Calculated properties

r2SCAN+D3(BJ) run on AgC4N3 in Ima2 finished: energy of formation = 0.5 eV per atom
MACE-MPA-0 (machine-learned potential) run on ScAgZn2 intermetallic in F-43m finished: energy of formation = -0.3 eV per atom
HSE06 hybrid DFT run on La2Pt4Zn3Ag intermetallic in C222 finished: energy of formation = -0.8 eV per atom
r2SCAN meta-GGA run on Li2HfF6 (lithium hexafluorohafnate) in P-31m finished: energy of formation = -3.8 eV per atom
r2SCAN meta-GGA run on ordered Pb2CdSe1.5S1.5 in C2 finished: energy of formation = -0.7 eV per atom
vdW-DF-cx run on Rh3Cd2Sb (rhodium cadmium antimonide) in P-3m1 (remark: doubtful: it includes the strain energy of another functional's geometry) finished: energy of formation = -0.2 eV per atom
HSE06 hybrid DFT run on VW7 intermetallic in P4/mmm (remark: doubtful: it includes the strain energy of another functional's geometry) finished: energy of formation = -0.1 eV per atom
vdW-DF2 run on LiLuAg2P2 (lithium lutetium silver phosphide) in P-3m1 (remark: doubtful: it includes the strain energy of another functional's geometry) finished: energy of formation = -0.5 eV per atom